At the r²SCAN+rVV10 level, Re_4 adsorbed on F-covered α-cristobalite SiO2(101) (4.9 F/nm²) (remark: this method missed its lab check; reactions weren't searched for, so a lower one may exist) shows an energy of the configuration with broken surface bonds relative to the lowest-energy intact one of -4.55 eV.
According to r²SCAN+rVV10, a 6-atom Nb cluster on a free monolayer of MoS2, with one top S in 16 missing (remark: this method missed its lab check; reactions weren't searched for, so a lower one may exist) has an energy of the configuration with broken surface bonds relative to the lowest-energy intact one of -2.15 eV.
At the r²SCAN+rVV10 level, a 6-atom Co cluster on Si(111), with one CH3 on each top Si atom (remark: this method missed its lab check; reactions weren't searched for, so a lower one may exist) shows an energy of the configuration with broken surface bonds relative to the lowest-energy intact one of 1.10 eV.
According to r²SCAN+rVV10, Ni_4 adsorbed on the (2×1) O/W(110) surface with 0.50 ML O in triply coordinated sites (remark: this method missed its lab check; reactions weren't searched for, so a lower one may exist) has an energy of the configuration with broken surface bonds relative to the lowest-energy intact one of -0.81 eV.